r2SCAN gives Y2Al2GeSi [Amm2] a calculated bandgap energy of 0.00 eV.